## cubic GaZnMn2 in Fm-3m, Mn-site Fe (FeMn), on 1 of 16 sublattice sites
PBEsol results
D(E) averaged from about 0.4 eV below to about 0.4 eV above EF: 0.731 states/eV per atom
spin polarization near EF: -49.88 %
net μ_spin per cell: 35.88 μ_B
largest local spin magnetic moment μ_spin: 2.416 μ_B

## (100) tetragonal Cu2AgMg surface in I4/mmm, d_slab = 7.7 Å
HSE06 results
remark: doubtful: it includes the strain energy of another functional's geometry
surface energy γ: 1.0 J m⁻²

## AgTlI2 in I4/mcm, (100) surface, 8.2 Å film
r2SCAN+SOC results
VBM depth below vacuum: 6.0 eV

## rhombohedral CoIrLa6 in R-3, Co-site Ni (NiCo), on 1 of 4 sublattice sites
r2SCAN results
D(E) averaged from about 0.4 eV below to about 0.4 eV above EF: 1.115 states/eV per atom

## BaBi2O6 in P-31m
N12-SX results
calculated energy band gap: 3.0 eV
measured: optical gap = 2.6 eV (diffuse reflectance)

## Ag14SnGe in Amm2, neutral Ag vacancy (site 3 of 7), 32-atom cell
LDA results
D(E) averaged from about 0.4 eV below to about 0.4 eV above EF: 0.291 states/eV per atom

## Co2BaN2, slab model of the (101) surface, slab thickness of about 8 Å, surface indexed in the ordered cell
HSE06 results
D(E) averaged from about 0.2 eV below to about 0.2 eV above EF: 0.276 states/eV per atom

## orthorhombic PbSnPd4 in Pmn21
mBEEF results
calculated energy band gap: 0.0 eV